DFT results

## NbW3C4 (Fmm2)
HSE12 results
remark: doubtful: it includes the strain energy of another functional's geometry
ΔE_mix vs. P-6m2 WC and P-6m2 NbC: 15.96 meV/atom